Simulation summary

calcium titanate (R-3) by HSE06+BSE -> binding energy Eb of the lowest-energy direct exciton 0.952 eV, spectral position of the lowest-energy bright exciton 4.483 eV, 589 nm refractive index with excitonic contributions included 2.197; vs experimental value: CaTiO3 (perovskite, Pnma): refractive index 2.34 (mean index)
beta-cristobalite-type germanium dioxide (I-42d), ε_biax = +3% in the (001) plane, all other strains zero by G0W0+BSE -> binding energy Eb of the lowest-energy direct exciton 1.167 eV, spectral position of the lowest-energy bright exciton 5.813 eV, 589 nm refractive index with excitonic contributions included 1.645; vs experimental value: unstrained GeO2 (amorphous): refractive index 1.62